{"compound": "Ru2NiAl3", "space_group": "Pmmm", "system": "+2.25% uniaxial strain along [100], other dimensions held", "method": "PBEsol", "mean density of states in a window of roughly ±0.4 eV centred on E_F [states/eV per atom]": 0.381}
{"compound": "trigonal AsB3In3P5", "space_group": "P3m1", "system": "-2% uniaxial strain along [0001]", "method": "PBE", "mean density of states in a window of roughly ±0.4 eV centred on E_F [states/eV per atom]": 0.111, "E(ε) − E(0) [meV/atom]": 5.320, "uniaxial stress (+ tensile, − compressive) [GPa]": -4.536}
{"compound": "hexagonal Mo3ReS8", "space_group": "P-6m2", "system": "at 1.5 GPa", "method": "RPBE", "mean density of states in a window of roughly ±0.4 eV centred on E_F [states/eV per atom]": 0.247}
{"compound": "orthorhombic HfO8Ti2V", "space_group": "Imm2", "method": "WC", "mean density of states in a window of roughly ±0.4 eV centred on E_F [states/eV per atom]": 0.273, "spin polarisation of the electronic states near the Fermi level [%]": 92.45, "largest local spin magnetic moment μ_spin [μ_B]": 0.931}
{"compound": "orthorhombic LiMg14Ti", "space_group": "Amm2", "method": "PBEsol", "mean density of states in a window of roughly ±0.4 eV centred on E_F [states/eV per atom]": 0.567, "spin polarisation of the electronic states near the Fermi level [%]": 3.79, "largest local spin magnetic moment μ_spin [μ_B]": 0.650}
{"compound": "La5Pb3", "space_group": "P63/mcm", "method": "revPBE", "mean density of states in a window of roughly ±0.4 eV centred on E_F [states/eV per atom]": 1.093}
{"compound": "cubic Sb4Si3", "space_group": "Fd-3m", "method": "PBEsol", "remark": "doubtful", "mean density of states in a window of roughly ±0.4 eV centred on E_F [states/eV per atom]": 0.562}
{"compound": "NiGe", "space_group": "Pnma", "system": "on the lattice of PtGe", "method": "PBEsol", "mean density of states in a window of roughly ±0.4 eV centred on E_F [states/eV per atom]": 0.499}
{"compound": "monoclinic HfNiSi4", "space_group": "P2/c", "system": "at 9 GPa", "method": "PBEsol", "mean density of states in a window of roughly ±0.4 eV centred on E_F [states/eV per atom]": 0.376}
{"compound": "hexagonal Al3As3Mn6Ta", "space_group": "P-6m2", "method": "WC", "mean density of states in a window of roughly ±0.4 eV centred on E_F [states/eV per atom]": 0.616, "spin polarisation of the electronic states near the Fermi level [%]": 3.61, "largest local spin magnetic moment μ_spin [μ_B]": 2.069}
{"compound": "monoclinic Ge2Si6TaTi2Zr", "space_group": "C2", "method": "LDA", "mean density of states in a window of roughly ±0.4 eV centred on E_F [states/eV per atom]": 0.288}
{"compound": "AgO2", "space_group": "Fd-3m", "system": "on the lattice of CuO2", "method": "PBE", "remark": "doubtful", "mean density of states in a window of roughly ±0.4 eV centred on E_F [states/eV per atom]": 1.035}